DFT results

BaPbHf2O6 [P4/mmm] (+2.25% shear strain between [110] and [001]) was studied in PET-OMat-S+D3(BJ) (machine-learned potential), where its energy relative to the unstrained cell equals 1.832 meV/atom and its shear stress equals 1.807 GPa. NiCu [R-3m, rhombohedral] (lattice parameters set to PdNi values) was studied in GGA-PBEsol, where its calculated band gap equals 0.00 eV. In2NAs [R3m, rhombohedral] (+2% [0001] uniaxial strain) was studied in r2SCAN meta-GGA, where its density of states within about 0.2 eV of the Fermi level equals 0.141 states/eV per atom, its energy relative to the unstrained cell equals 3.386 meV/atom and its uniaxial stress, positive in tension equals 2.570 GPa. Within GGA-PBE, MnB4 [Pnnm] (spins alternating (110) planes) is found to have a density of 4.484 g/cm³ and a mean distance to the nearest neighbour of 1.776 Å. In experiments on MnB4 (monoclinic), the density is 4.45 g/cm³ (theoretical density from lattice).